Simulation summary

HfSi (Cmcm) by PET-OMAD-S (machine-learned potential) (remark: without LO-TO splitting) → ω_max(Γ) 399 cm^-1
Au₄RhMg₂ (I4/mmm) by DFT-HSE06 → mean density of states in a window of roughly ±0.2 eV centred on EF 0.243 states/eV per atom
AgAuSc (P4/mmm) by DFT-PBEsol → mean density of states in a window of roughly ±0.4 eV centred on EF 0.373 states/eV per atom
Mo₄GeC₂Sb (P6̄m2) by vdW-DF-cx → mean density of states in a window of roughly ±0.2 eV centred on EF 0.571 states/eV per atom
Ti2V3CN4 (P-6m2) by PBEsol+SOC → mean density of states in a window of roughly ±0.2 eV centred on EF 0.512 states/eV per atom, largest atomic spin magnetic moment 0.307 Bohr magnetons, largest magnitude of the atomic orbital moment μL 0.004 Bohr magnetons
Ga₂PBi (P3m1) by LDA (VWN) → mean density of states in a window of roughly ±0.2 eV centred on EF 0.167 states/eV per atom, mean Fermi velocity ⟨vF⟩ 3.498 10⁵ m/s
SrCsF₃ (R3̄c) by SevenNet-0 (machine-learned potential) → atomic volume 22.4 Å^3/atom
Ba₂Sr₂AsBiO (Imm2) by r²SCAN+D3(BJ)-ATM → atomic volume 32.4 Å^3/atom
LaPdZn2 (R3m) by optB88-vdW → mean density of states in a window of roughly ±0.2 eV centred on EF 0.682 states/eV per atom, mean Fermi velocity ⟨vF⟩ 4.370 10⁵ m/s
Li₂SiSe₃ (Cc) by PET-OMat-S (machine-learned potential) → atomic volume 23.4 Å^3/atom
La₂BaSe₃ (P3̄m1), +1.2% [112̄0]/[0001] shear strain by PET-MAD-S 1.6 (machine-learned potential) (remark: without LO-TO splitting) → ω_max(Γ) 173 cm^-1
La₂Mg₂Sb₂N (I4/mmm) by DFT-PBEsol → room-temperature resistivity 24.4 μΩ·cm
YSc3O8 (Cm), -0.8% biaxial strain in the (010) plane by DFT-HSE06 → computed min. direct gap 5.593 eV
PdCoGe₄ (R3̄m), -1% equibiaxial strain in (0001) by vdW-DF-cx → mean density of states in a window of roughly ±0.2 eV centred on EF 0.378 states/eV per atom
LiAg₃S₂ (R3̄m) by DFT-HSE06 → computed Eg 3.13 eV
In2GaAl2N5 (Imm2) by DFT-PBEsol → CBM effective mass 0.15 mₑ
AlTlMn₄ (Cmmm) by DFT-r2SCAN → lowest q = 0 optical phonon frequency ν_opt (minus sign if imaginary) 114.8 cm^-1
AuK₄Br₂Cl (P2/m), at the lattice parameters of Rb₄AuBr₂Cl by DFT-r2SCAN → average nearest-neighbor distance ⟨dNN⟩ 3.404 angstrom, mean K-site bond distance (CN = 6) 3.430 angstrom
ZnMg₃O₄ (P3m1), uniaxial strain ε = -1% along [0001] by DFT-HSE06 → computed min. direct gap 3.774 eV
Nb₅Ti (C2/m) by DFT-r2SCAN → lowest q = 0 optical phonon frequency ν_opt (minus sign if imaginary) 108.6 cm^-1
Ni₃WTi₄ (P4/mmm) by r²SCAN+rVV10 → mean density of states in a window of roughly ±0.2 eV centred on EF 1.178 states/eV per atom
InP₂O₄Br (P4/mmm) by DFT-r2SCAN → mean density of states in a window of roughly ±0.2 eV centred on EF 0.086 states/eV per atom
Zn3Pb3Se5Te (P3m1), on the lattice of Zn3Hg3Se5Te by r²SCAN0 → computed Eg 1.62 eV
Mg2Hg5S7 (R3m), +3% shear strain between [0001] and [1-100] by DFT-HSE06 → average nearest-neighbor distance ⟨dNN⟩ 2.515 angstrom, min. Mg–1NN distance 2.454 angstrom, longest Mg bond length in the first coordination shell 2.493 angstrom